Calculated properties

Cd1 Pb5 S5 Se1 (space group P3m1), +2% [0001] uniaxial strain by HSE06 hybrid DFT -> calculated band gap 1.0 eV
Al2 As3 B1 (space group P3m1), -1% [0001] uniaxial strain by HSE06 hybrid DFT -> calculated smallest direct gap 1.196 eV
InAlGa3PAs4 (space group Cm) by HSE06 hybrid DFT -> highest zone-centre vibration of the computed cell 410.0 cm⁻¹, energy of mixing from InAl4PAs4 and InGa4PAs4 in the Cm structure -2.261 meV/atom
RbKAlF5 (space group Pmmm) by DFT (PBEsol) -> bulk modulus 28 GPa
Ag1 Li2 P1 S3 Se1 (space group Cm) by SevenNet-0 (machine-learned potential) -> volume 21 Å³ per atom
NiAg3 (space group C2/m) by DFT (PBEsol) (remark: doubtful) -> spin polarisation near the Fermi level -20.11 %
Al1 Au2 (space group C2/m) by HISS (remark: doubtful: it relaxed to a cell whose proportions differ from the given one's by over 8%) -> volume 17 Å³ per atom
Sc3AlO (space group Cmmm) by DFT (PBEsol) -> formation energy -1.5 eV per atom
VPd2Au (space group P4/mmm) by HSE06 hybrid DFT -> elastic constant C13 143.8 GPa, elastic constant C33 221.0 GPa, elastic constant C44 63.54 GPa, Poisson's ratio (Hill average) 0.382, longitudinal speed of sound in a polycrystal 4.324 km/s, transverse speed of sound in a polycrystal 1.887 km/s
Ti2VMo2 (space group R-3m) by r2SCAN+SOC -> formation energy -0.1 eV per atom
magnetite (iron(II,III) oxide) by r2SCAN meta-GGA -> magnetic moment 2.0 μB per atom; vs lab value: saturation moment per atom 0.57 μB (magnetite, approximate value)
La2 Rh1 (space group R$\bar{3}$m), (0001) biaxial strain, ε = -2.4% by DFT (PBEsol) (remark: without LO-TO splitting) -> highest zone-center phonon 131 cm⁻¹
SiS2 (space group Pna21), -0.75% biaxial strain in the (001) plane by HSE06 hybrid DFT -> lowest optical phonon at the zone centre (negative if imaginary) 91.98 cm⁻¹
CdI2-type hafnium ditelluride by HSE06+D3(BJ) (remark: without LO-TO splitting) -> highest zone-center phonon 199 cm⁻¹
PtPd2Cu (space group Cmmm) by PET-OMat-S (machine-learned potential) -> shear modulus (Hill average) 60.28 GPa, Young's modulus (Hill average) 163.1 GPa, Poisson's ratio (Hill average) 0.352, longitudinal speed of sound in a polycrystal 4.438 km/s, transverse speed of sound in a polycrystal 2.119 km/s, elastic Debye temperature 290.4 K
Ca2Pb3O8 (space group C2/m), at 5 GPa by r2SCAN meta-GGA -> lowest optical phonon at the zone centre (negative if imaginary) 71.40 cm⁻¹, mean electronic relative permittivity 4.203, long-wavelength refractive index (mean over directions) 2.050
Ir2 Sc1 Ti1 (space group Cmmm) by DFT (PBEsol) -> formation energy -0.9 eV per atom
YIn2Al (space group P4/mmm) by DFT (PBEsol) -> bulk modulus 67 GPa
ScGe2GaSe5 (space group P3m1) by DFT-LDA -> formation energy -0.7 eV per atom
Au1 Cr1 O2 (space group R$\bar{3}$m) by r2SCAN meta-GGA (remark: not the ground state) -> lowest optical phonon at the zone centre (negative if imaginary) 115.1 cm⁻¹
O4 Pb2 V1 (space group I4/mmm), same cell size and shape as Ba$_{2}$VO$_{4}$ by DFT (PBEsol) -> density of states within about 0.2 eV of the Fermi level 0.443 states/eV per atom, spin polarisation near the Fermi level 86.86 %, largest spin moment on one atom 0.739 μB
ditantalum silicide (space group I4/mcm), +3% biaxial (001) strain at constant perpendicular cell length by HSE06 hybrid DFT -> lowest optical phonon at the zone centre (negative if imaginary) 105.9 cm⁻¹
Ti$_{2}$InC MAX phase by HSE06 hybrid DFT (remark: without LO-TO splitting) -> highest zone-center phonon 651 cm⁻¹
WPdCu (space group Cmcm) by r2SCAN meta-GGA -> lowest optical phonon at the zone centre (negative if imaginary) 71.78 cm⁻¹
N4 Sc3 Ta1 (space group Cmmm) by PET-OMAD-S (machine-learned potential) -> shear modulus (Hill average) 170.9 GPa, Young's modulus (Hill average) 410.8 GPa, Poisson's ratio (Hill average) 0.202, longitudinal speed of sound in a polycrystal 7.991 km/s, transverse speed of sound in a polycrystal 4.886 km/s, elastic Debye temperature 727.1 K
SrPbSSe (space group P4/mmm) by DFT (PBEsol) -> formation energy -1.3 eV per atom
Au2 La1 Pd3 (space group P6/mmm), same cell size and shape as SrPd$_{3}$Au$_{2}$ by HSE06 hybrid DFT -> density of states within about 0.2 eV of the Fermi level 0.242 states/eV per atom
As1 Mg1 Ni2 P1 (space group Fmm2) by HSE12 -> density of states within about 0.4 eV of the Fermi level 0.278 states/eV per atom
Rb2KTeF (space group P4/mmm) by AM05 (remark: doubtful: it includes the strain energy of another functional's geometry) -> energy of mixing from Rb3TeF and K3TeF in the Pm-3m structure 7.249 meV/atom
Tl4SbBi3 (space group P-43m) by HSE06 hybrid DFT -> calculated band gap 0.0 eV
Sr2Cu2In (space group Immm) by r2SCAN meta-GGA (remark: without LO-TO splitting) -> highest zone-center phonon 135 cm⁻¹
Al1 Ga1 In1 N3 (space group Cm), (010) biaxial strain, ε = +1.6% by DFT (PBEsol) -> volume 13 Å³ per atom